First-principles data

PET-OMat-S (machine-learned potential) gives orthorhombic magnesium manganese selenide (Mg2MnSe3) in Imm2 a volume of 26 Å³/atom.
WC gives Sn3As4 in P-43m a hole mass (harmonic mean over directions) of 0.375 m_e.
r²SCAN+D3(BJ) predicts that monoclinic TaPtSe3Te in Cm (-1% biaxial strain in the (100) plane) has a volume of 23 Å³/atom.
DFT (r2SCAN) gives tetragonal Fe-Co-Pt-Ni compound Fe6CoPt2Ni in P4mm a density of states within about 0.2 eV of the Fermi level of 0.625 states/eV per atom, a spin polarisation near the Fermi level of -59.12 % and a largest spin moment on one atom of 3.282 μB.
MS2 gives tetragonal Hf2GeSiO8 in I-4 (remark: doubtful: it includes the strain energy of another functional's geometry) a formation energy of -3.1 eV/atom.
hybrid DFT (HSE06) gives hexagonal Sc-Ir-Ag compound Sc3Ir2Ag3 in P-62m a density of states within about 0.2 eV of the Fermi level of 0.375 states/eV per atom, a shear modulus (Hill average) of 46.20 GPa, a Young's modulus (Hill average) of 121.5 GPa, an elastic constant C11 of 171.3 GPa, an elastic constant C12 of 90.91 GPa and an elastic constant C13 of 68.17 GPa.
DFT (PBEsol) predicts that B3 magnesium selenide (+1.5% biaxial strain in the (001) plane) has a median energy of the optical transitions of 5.858 eV, an energy relative to the unstrained cell of 1.319 meV/atom and a mean in-plane stress, positive in tension of 0.561 GPa.
MACE-MPA-0 (machine-learned potential) gives hexagonal Sr2Au2PAs in P-6m2 (remark: without LO-TO splitting) a highest zone-center phonon of 176 cm-1.
MS-PBEl gives triclinic silver bismuth gallium selenide (Ag2BiGaSe4) in P-1 (C2/m order) (remark: doubtful: the cells may differ in a second way, such as a distortion that only some of them made, so their differences needn't come from the stated change) a computed band gap of 0.0 eV.
SevenNet-l3i5 (machine-learned potential) gives rhombohedral nickel chromium tin oxide (NiCr2SnO6) in R3 (-1.5% biaxial strain in the (11-20) plane) an energy relative to the unstrained cell of 4.091 meV/atom and a mean in-plane stress, positive in tension of -4.061 GPa.
hybrid DFT (HSE06) predicts that γ-manganese dioxide in C2/m (remark: not the ground state) has a magnetic moment of 1.0 μB/atom.
hybrid DFT (HSE06) predicts that Hf3V2C3N2 in I4/mmm has a density of states within about 0.2 eV of the Fermi level of 0.342 states/eV per atom.
MACE-MPA-0 (machine-learned potential) predicts that RuNi5 in Amm2 (+3.6% biaxial strain in the (010) plane, other dimensions held) has an energy relative to the unstrained cell of 40.85 meV/atom and a mean in-plane stress, positive in tension of 14.34 GPa.
DFT (r2SCAN) predicts that trigonal silver sodium chloride (AgNa2Cl3) in P-3m1 (remark: without LO-TO splitting) has a highest zone-center phonon of 242 cm-1.
PET-OMat-S (machine-learned potential) gives orthorhombic Hf-Fe-Co compound Hf4Fe3Co in Pmmm a lowest optical phonon at the zone centre (negative if imaginary) of 68.41 cm⁻¹.
hybrid DFT (HSE06) gives tetragonal magnesium cadmium zinc sulfide (MgCd6ZnS8) in P-42m (at 1 GPa) a computed smallest direct gap of 2.566 eV.
DFT (PBEsol) gives tetragonal In2PAs in P-4m2 a lowest optical phonon at the zone centre (negative if imaginary) of 59.07 cm⁻¹.
DFT (r2SCAN) predicts that Hf2Ta3Al6 in Cmmm has a computed band gap of 0.0 eV.
SevenNet-l3i5 (machine-learned potential) predicts that trigonal Ta-Nb compound Ta5Nb in P-3m1 (+1.5% uniaxial strain along [0001]) has a volume of 18 Å³/atom.
LAK predicts that tetragonal Y-Zr-Ir compound Y2ZrIr3 in P4/mmm has a volume of 20 Å³/atom.
MN15-L predicts that tetragonal K2TeF2Cl4 in I4/mmm has a computed smallest direct gap of 3.298 eV.
mBEEF gives tetragonal Ta-Co-Al compound TaCo2Al3 in P4/mmm a volume of 13 Å³/atom.
hybrid DFT (HSE06) predicts that cubic zirconium telluride (Zr7Te) in Fm-3m has a computed band gap of 0.0 eV.
AM05 gives monoclinic HfTi2PdNi3P4 in Pm (+1% biaxial strain in the (001) plane) a density of states within about 0.4 eV of the Fermi level of 0.395 states/eV per atom.